{"formula": "PbSi5", "sg": "P3m1", "case": "(11-20) surface plane, 8.0 Å slab", "xc": "DFT (LDA)", "electron affinity (EA) [eV]": 4.83}